Zn2 Zr13 in P-1; DFT (r2SCAN); mean Bader atomic volume of zirconium: 22.0 Å3; mean Bader atomic volume of zinc: 22.7 Å3
Pt2 Te1 in Cmcm; r2SCAN+rVV10; DOS at EF: 0.64 per eV per atom
F6 Hg3 Nb1 in P-31m; r2SCAN+rVV10; unscreened free-carrier plasma energy ħω_p: 5.80 eV; minimum unscreened plasma energy over polarizations: 0.11 eV; first (lowest) plasmon energy: 3.96 eV; interband threshold energy Eib: 1.18 eV; spectral width of the transmission window above the plasmon: 2.27 eV; plasmonic quality factor −ε1/ε2 at 633 nm: 6.1
Fe2 Sc6 Te1 in Immm; DFT (r2SCAN); N(EF) including spin-orbit coupling: 0.81 per eV per atom
Au1 Nb2 S4 in P3m1; r2SCAN+rVV10; cell volume per atom: 19 Å³/atom
Ca2 Ir1 Ru1 Si2 in P-4m2; DFT (r2SCAN); N(EF) including spin-orbit coupling: 0.44 per eV per atom; cohesive energy per atom with spin-orbit coupling (SOC): 5.14 eV/atom
Ge1 Sn1 Sr1 in P3m1; DFT (r2SCAN); ΔEf: -0.6 eV/atom
C12H9BrN2 in P-1; r2SCAN+rVV10; conduction-band effective mass at 4° from the a axis: 2.5 m_0; effective electron mass at 2° to the [1−1−1] direction: 7.0 m_0; effective electron mass at 13° to the [01−1] direction: 26 m_0
Cu6 Pd1 Pt5 in P2/m; DFT (r2SCAN); volume-specific absorption cross-section σ_abs/V of a small sphere in H₂O (400–700 nm): 18 μm²/μm³; volume-specific absorption cross-section σ_abs/V of a small sphere in H₂O (700–1350 nm): 3.8 μm²/μm³
Mn2 Nb1 O24 P6 Ti3 in R3; r2SCAN+U; P 3p PDOS per atom integrated over occupied states: 1.0; VBM-referenced center of mass of the occupied P 3p partial DOS: -7.73 eV; O 2p PDOS per atom integrated over occupied states: 5.0; VBM-referenced center of mass of the occupied O 2p partial DOS: -5.54 eV
C4H7N3O5S in Cc; r2SCAN+rVV10; mean atoms-in-molecules (AIM) charge on C: 0.93 e; mean atoms-in-molecules (AIM) charge on H: 0.45 e; mean atoms-in-molecules (AIM) charge on O: -1.37 e; mean atoms-in-molecules (AIM) charge on N: -1.34 e; mean atoms-in-molecules (AIM) charge on S: 4.04 e
Ga1 La2 Zn3 in Fmmm; DFT (r2SCAN); imaginary part of the interband dielectric function at 3 eV: 6.6; imaginary part of the interband dielectric function at 5 eV: 8.9